Crystal	Symmetry	Case	Theory	Remark	Theoretical photodiode band gap [eV]
BaSr2O3	P-3m1	-	HSE06, with r²SCAN's spin-orbit correction	-	4.11
Ba2TeF2	P-3m1	wavelength: 193, thickness: 2000, diameter: 80, bias: 5, gap: HSE06, bands: semilocal	HSE06, with r²SCAN's spin-orbit correction	-	2.81
rock salt calcium polonide	-	-	HSE06, with r²SCAN's spin-orbit correction	-	1.28
TeS2 (tellurium disulfide)	R-3m	-	HSE06, with r²SCAN's spin-orbit correction	-	0.82
MgCu2O4	I41/amd	-	HSE06, without spin-orbit coupling	-	2.42
ordered Hf0.25Zr0.75O2	P-1	wavelength: 193, thickness: 1000, diameter: 30, bias: 2, gap: HSE06, bands: semilocal	HSE06, with r²SCAN's spin-orbit correction	-	5.29
ZnAlON	Pmc21	-	HSE06, without spin-orbit coupling	-	3.44
orthorhombic perovskite strontium zirconium oxide	Pnma	-	HSE06, with r²SCAN's spin-orbit correction	-	5.30
BiAg5O4	P21/c	-	HSE06, with r²SCAN's spin-orbit correction	-	2.54
Ca2AlO3Br	P4/nmm	wavelength: 150, thickness: 2000, diameter: 50, bias: 3, gap: HSE06, bands: semilocal	HSE06, with r²SCAN's spin-orbit correction	-	5.68
ScCuBaTe3	Cmcm	wavelength: 405, thickness: 500, diameter: 20, bias: 1.2, gap: HSE06, bands: semilocal	HSE06, with r²SCAN's spin-orbit correction	-	0.71
delafossite copper scandium oxide	R-3m	-	HSE06, without spin-orbit coupling	-	3.63
BaSrMgTeO6	F-43m	-	HSE06, with r²SCAN's spin-orbit correction	-	4.34
Bi3YO6	R-3	-	HSE06, with r²SCAN's spin-orbit correction	-	3.25
Sn3Zn2O8	C2/m	-	HSE06, with r²SCAN's spin-orbit correction	-	3.13
InYSe3	Pnma	wavelength: 980, thickness: 1500, diameter: 20, bias: 2, gap: HSE06, bands: hse06	HSE06, with r²SCAN's spin-orbit correction	-	1.18
Y3Si5ON9	Pbcm	-	HSE06, with r²SCAN's spin-orbit correction	-	3.82
BGO (BGO)	-	wavelength: 248, thickness: 2000, diameter: 80, bias: 5, gap: HSE06, bands: hse06	HSE06, with r²SCAN's spin-orbit correction	-	4.49
wurtzite-derived orthorhombic zinc tin nitride	Pna21	-	HSE06, with r²SCAN's spin-orbit correction	-	1.34
Na2Cs2B10O17	C2/c	-	HSE06, with r²SCAN's spin-orbit correction	-	6.46
Cs2Se5	P212121	-	HSE06, with r²SCAN's spin-orbit correction	-	1.68
Ag2GeS3	Cmc21	-	HSE06, with r²SCAN's spin-orbit correction	-	1.63
GeSeS	P21/c	-	HSE06, with r²SCAN's spin-orbit correction	-	2.59
CsBeSbSe3	P21/c	wavelength: 940, thickness: 600, diameter: 5, bias: 1.2, gap: HSE06, bands: hse06	HSE06, with r²SCAN's spin-orbit correction	-	2.76
Y2Pb2O7	Fd-3m	-	HSE06, with r²SCAN's spin-orbit correction	-	2.29
Cd4TeSe3	P-43m	-	HSE06, with r²SCAN's spin-orbit correction	-	1.24
Ba2Si3O8 (dibarium trisilicate)	P21/c	-	HSE06, with r²SCAN's spin-orbit correction	-	6.30
BeZn3S4	I-42m	wavelength: 355, thickness: 2000, diameter: 50, bias: 3, gap: HSE06, bands: semilocal	HSE06, without spin-orbit coupling	-	4.01
ScAuS2	R-3m	wavelength: 700, thickness: 2000, diameter: 50, bias: 3, gap: HSE06, bands: semilocal	HSE06, with r²SCAN's spin-orbit correction	-	2.06
orthorhombic zinc germanium nitride	Pna21	wavelength: 355, thickness: 2000, diameter: 50, bias: 3, gap: HSE06, bands: semilocal, shift: 0.12	HSE06, with r²SCAN's spin-orbit correction and a shift set by hand	with an input set by hand	3.40
Sr2PbO4 (strontium orthoplumbate)	Pbam	-	HSE06, with r²SCAN's spin-orbit correction	-	2.64
alpha-aluminium oxide	R-3c	wavelength: 193, thickness: 2000, diameter: 80, bias: 5, gap: HSE06, bands: semilocal, hole mobility: 3	HSE06, without spin-orbit coupling	with an input set by hand	8.10